Simulation summary

We ran DD-PBE0 on HSE06 geometries on Cr on Si's site in 4H-SiC in P63mc (4H polytype, charge -1, spin 3/2, on the quasi-cubic site of Si, about Cs symmetry, nucleus: Si with 4 C at 1.86 to 1.91 Å, 3.13 Å from the atom with the most spin) (remark: the isotropic part lacks core polarization) and found that its isotropic hyperfine constant a(²⁹Si) is -13.7 MHz and its silicon-29 dipolar hyperfine coupling constant (A∥ − A_iso)/2 is -0.79 MHz.

We ran HSE on a germanium–nitrogen defect pair (Ge_{Si}–N_{i}) in diamond cubic Si in Fd-3m (charge 0, spin 1/2, about Cs symmetry, nucleus: Si with 4 Si at 2.37 to 2.46 Å, 3.31 Å from the atom with the most spin) (remark: the isotropic part lacks core polarization) and found that its isotropic hyperfine constant a(²⁹Si) is -88.3 MHz and its silicon-29 dipolar hyperfine coupling constant (A∥ − A_iso)/2 is 3.72 MHz.

We ran HSE on an antimony-for-nitrogen substitution (Sb_{N}) in β-Si3N4 in P6_3/m (charge -1, spin 1/2, on the N site with 3 Si at a mean 1.74 Å, about Cs symmetry, nucleus: Si with 4 N at 1.68 to 1.75 Å, 3.1 Å from the atom with the most spin, mean of 2 alike) (remark: this charge is never the stable one; the isotropic part lacks core polarization) and found that its isotropic hyperfine constant a(²⁹Si) is -103 MHz and its silicon-29 dipolar hyperfine coupling constant (A∥ − A_iso)/2 is -5.64 MHz.

We ran HSE on Au on Si's site in alpha-quartz SiO2 in P3221 (charge +1, spin 1, about C1 symmetry, nucleus: Si with 4 O at 1.60 to 1.67 Å, 3.2 Å from the atom with the most spin, mean of 2 alike) (remark: the isotropic part lacks core polarization) and found that its isotropic hyperfine constant a(²⁹Si) is 7.80 MHz and its silicon-29 dipolar hyperfine coupling constant (A∥ − A_iso)/2 is -0.26 MHz.